Q: What does HSE06 on r2SCAN+rVV10 geometries give for an anatase TiO2 supercell of 8 formula units with 1 Sc and 1 Ta substituting for Ti (lowest-energy config. found, stress = 0, SG P-42m) (remark: not checked against measurements)?
A: The computed band gap is 3.66 eV.

Task: estimate the HISS result for Hg at the Si position in β-Si3N4 (No. 176) (overall spin moment 1 μB when the defect charge is -3, 0 μB when it is -4) (remark: it has rearranged away from the named sites; one charge is never the lowest (negative U); an unsure charge correction; such values missed their lab check).
Answer: reorganization energy in charge state -3, from the optimized geometry of charge state -4 1.04 eV, HR factor, q = -3, starting at the q = -4 geometry 48, effective phonon frequency ħΩ for charge state -3 in the -3/-4 configuration coordinate diagram 18 meV, reorganization energy in charge state -4, from the optimized geometry of charge state -3 1.07 eV, HR factor, q = -4, starting at the q = -3 geometry 49 and effective phonon frequency ħΩ for charge state -4 in the -3/-4 configuration coordinate diagram 18 meV

Q: What does HSE06 ΔSCF on r2SCAN geometries give for Re at the Al position in w-AlN (charge 0, atom: N with 3 Al at 1.87 to 1.88 Å and 1 Re at 2.01 Å, 2.0 Å from the defect) (remark: such values missed their lab check)?
A: The N 1s core-level shift relative to the perfect crystal is 0.07 eV.

Q: What does r2SCAN give for an O atom (neighbours Ga at 1.83 Å (which has 3 O), Zn at 1.96 Å (4 O), In at 2.02 Å (5 O); 3.1 Å from the defect) at an O vacancy (charge +1; the missing O was bonded to 1 In, 1 Ga and 1 Zn; nearest metals Ga at 1.9 Å, Zn at 2.3 Å, In at 2.5 Å, Zn at 3.2 Å and In at 3.4 Å) in amorphous InGaZnO4 (remark: not checked against measurements; a learned potential made the glass; it may ionize in a larger cell; this form is never the stable one in HSE06)?
A: The ¹⁷O isotropic hfcc is -58.2 MHz, the principal ¹⁷O HFCC (smallest in magnitude) is -52.9 MHz, the ¹⁷O hyperfine principal value (intermediate in magnitude) is -53.0 MHz and the largest-magnitude ¹⁷O A-tensor principal component is -68.6 MHz.

Q: What does optB88-vdW//rev-vdW-DF2 give for CH2N* dissociation to HCN* + H* at the (0001) surface of cobalt (remark: the same calculation in rev-vdW-DF2 missed its lab check)?
A: The activation energy from the adsorbed reactant is 0.90 eV.

Task: estimate the ωB97X-D3(BJ) result for the activated complex of the gas-phase reaction in which SiH4 silylates GaF3 to yield Ga(SiH3)F2 and HF (S = 0 pathway).
Answer: r_H–F (forming bond) 1.21 Å and Mayer's bond order for the nascent hydrogen-fluorine bond 0.38

Task: estimate the LDA result for rutile TiO2 ((110) film clamped to the lattice of RhO2, space group Cmm2, the ideal rutile cell's axes a ≤ b) (remark: not checked against measurements; the cell is polar, so this may be a frozen ferroelectric's response; undoped rutile TiO2 comes out much too soft).
Answer: point-charge polarization with formal ionic charges 25.0 μC/cm²

Q: What does r2SCAN-D4//ωB97X-D3(BJ) give for the dissociation of an isolated RuHF2 molecule into RuHF and F⁻ upon capture of a free electron (remark: not checked against measurements; a ground state's spin is unsure)?
A: The thermochemical threshold at 0 K is 1.77 eV.

Q: What does LAK on r2SCAN geometries give for a Zn atom (bonded to 4 O; 3.65 Å from the defect) at an O vacancy (charge +2; the missing O was bonded to 3 In and 1 Zn; nearest metals Zn at 1.7 Å, In at 2.6 Å, In at 2.7 Å, In at 2.8 Å and Zn at 3.2 Å) in In-Zn-O in the amorphous phase (In:Zn at. ratio 1:3) (remark: such values missed their lab check; a learned potential made the glass; includes a lasting rearrangement of the glass; the sign means little, as η is near 1)?
A: The ⁶⁷Zn quadrupolar coupling constant C_Q is 15.6 MHz.

Task: estimate the RPBE + transition-state theory with r2SCAN vibrations result for the Al vacancy on fcc Al(110) (ideal cut) (remark: the same calculation in r2SCAN missed its lab check on pure metals' adatoms; this ideal face wouldn't be stable in equilibrium).
Answer: base-10 logarithm of the defect diffusion coefficient (cm²/s) parallel to [-110] at 300 °C -6.1

Q: What does r2SCAN + dilute-defect thermodynamics with r2SCAN vibrations give for antisite Zr on the Al sublattice in AlZr3 (No. 221) (remark: not checked against measurements)?
A: The log10 of the equilibrium defect site fraction (per lattice site) at 400 °C, on-stoichiometry is -5.7, the log10 ceq (per lattice site) at 400 °C, Al-rich by 0.2 at.% is -8.6 and the log10 ceq (per lattice site) at 400 °C, Zr-rich by 0.2 at.% is -2.7.

Task: estimate the r2SCAN on HSE06 geometries result for the Mg-vacancy pair (Mg_In–V_O) in bixbyite In2O3 (charge +2, spin 1/2, on the In site with 6 O at a mean 2.19 Å, about C1 symmetry, nucleus: In with 6 O at 2.12 to 2.36 Å, 4.62 Å from the atom with the most spin).
Answer: CQ(¹¹⁵In) -121 MHz and Voronoi atomic spin population ρ 0.001 electrons

Task: estimate the r2SCAN result for Ta at the Σ5 symmetric tilt grain boundary on the (210) plane with [001] tilt axis in fcc Ir (solute at the most compressed Ir site of the GB, 1 atom per 0.83 nm²) (remark: this method missed its lab check).
Answer: segregation energy from substitutional solution in bulk iridium (negative when the solute is bound) 0.15 eV

Q: What does ωB97M-V//ωB97X-D3(BJ) give for gaseous SeMe(SiH3) (name: methyl(silyl)selenium)?
A: The Se 4p character of the orbital vacated on vertical ionization is 89 %, the H 1s character of the orbital vacated on vertical ionization is 9 % and the RMS radius of the orbital vacated by vertical ionization is 1.6 Å.

Q: What does r2SCAN+rVV10 give for a (001) slab in vacuum with 6 cation layers cleaved from bulk α-PbO2-type SnO2 (space group Pbcn) (pristine surface, indexed using lattice parameters 4.7, 5.7 and 5.2 Å) (remark: not checked against measurements)?
A: The surface excess stress parallel to the cell edge of length 4.72 Å (positive values indicate tension) is 3.10 N/m, the surface stress f⊥ (perpendicular to the 4.72 Å cell edge, positive for tension) is 2.58 N/m and the unsigned shear surface stress along the cell's 4.72 Å side is 0.00 N/m.

Q: What does r2SCAN+SOC + Boltzmann transport with a constant mean free path give for La3Li4Ge4 (No. 71) (structure optimized with r2SCAN, axes chosen so that c > b > a) (remark: the same calculation in r2SCAN missed its lab check; so anisotropic that a polycrystal's value can lie far from the mean)?
A: The initial slope dρ_H/dB of the ordinary Hall resistivity for B ∥ a at 295 K (negative if electron-like) is -5.88 ×10⁻¹⁰ m³/C, the ordinary Hall effect (OHE) coefficient in a weak b-axis magnetic field at 295 K (negative for electrons) is 14.1 ×10⁻¹⁰ m³/C, the ordinary weak-field Hall coefficient at 295 K with the field along the c axis (negative for electron-like carriers) is 15.3 ×10⁻¹⁰ m³/C and the directional mean of the ordinary Hall coefficient for ωcτ ≪ 1 at 295 K (RH < 0 for electrons) is 7.86 ×10⁻¹⁰ m³/C.

Task: estimate the PBEsol result for Al-V divacancy in Al3V (I4/mmm) (D022 structure) (remark: the same calculation in r2SCAN missed its lab check on diffusion in compounds; a lower path may exist; uses lower magnetic states in which it wasn't relaxed).
Answer: Em in the basal plane 2.09 eV, Ea for diffusion in the a–b plane, formation energy included, stoichiometric material at 300 °C 4.96 eV, Em along c 2.77 eV, Ea of diffusion along [001], formation energy included, stoichiometric material at 300 °C 5.64 eV and migration barrier along the c axis relative to the lowest metastable state on the path 2.69 eV

Q: What does PBEsol give for Hf0.5Zr0.5O2, tetragonal, S.G. P42/nmc, 3.12% of cation sites occupied by Te (fully relaxed, single Zr16Hf15TeO64 SQS) (remark: not checked against measurements)?
A: The smallest pseudocubic lattice constant is 5.068 Å, the bpc (apc ≤ bpc ≤ cpc) is 5.069 Å and the largest of the three pseudocubic cell lengths is 5.183 Å.

Task: estimate the rev-vdW-DF2//r2SCAN+rVV10 result for O3 adsorbed on Si0.5Ge0.5(100)-(2×1), with one Cl on each dimer atom (coverage 0.82 per nm², reacted: split into 2 × O (on Si) and O (on Ge and Si), 2 O-O bonds opened) (remark: not checked against measurements; one random arrangement of the alloy; other products may be lower).
Answer: adsorption energy of the reacted state relative to the gas-phase molecule (negative if exothermic) -11.31 eV

Q: What does ωB97X-D3(BJ) give for the gas-phase reaction CoCp(CO) + C6H5OH → CoH(OC6H5)Cp(CO) (second reactant: a molecular model of a phenolic hydroxyl; surface modeled: an oxidised carbon mask, or a resist)?
A: The Hirshfeld atomic charge q(Co) in the product is 0.12 e.

Q: What does RPBE ΔSCF on r2SCAN+rVV10 geometries give for a C atom (bonded to 3 H and C) of intact adsorbed MeCHO on pristine Ru(0001) (surface concentration Γ = 0.99 nm⁻²) (remark: at best metastable, as a reacted form is lower)?
A: The binding energy Eb of the carbon 1s level with respect to the Fermi energy after calibration to one experimental line is 284.56 eV.

Q: What does rev-vdW-DF2//r2SCAN+rVV10 give for AlMe2Cl adsorbed on bare rutile GeO2(110) (intact molecule, surface coverage 0.93 nm^-2) (remark: not checked against measurements; depends on the slab's thickness; counts from the monomer, though the vapour can be largely dimers; at best metastable, as a reacted form is lower in r2SCAN+rVV10)?
A: The Ead (negative values indicate attraction to the surface) is -2.07 eV.

Q: What does HSE06 give for As at the O position in cubic Sc2O3 (remark: the host's gap may be too narrow; not checked against measurements)?
A: The (3+/1+) defect level above the top of the valence band is 2.72 eV, the (3+/1+) defect level below the bottom of the conduction band is 3.00 eV, the (1+/1-) defect level above the top of the valence band is 3.64 eV and the (1+/1-) defect level below the bottom of the conduction band is 2.08 eV.

Q: What does r2SCAN+rVV10 give for the etch step (*Si)SiF3 + *Si-F → *Si + *Si + SiF4(g) (SiF4 leaving, with a neighbour's F; once the site has reacted with 2 F2) on F-terminated Si(100)-(2×1), one F per dimer atom (in-plane supercell area: 1.18 nm2)?
A: The zero-point energy correction to the barrier height is -0.04 eV and the zero-point correction to the reaction energy to the separated products is -0.05 eV.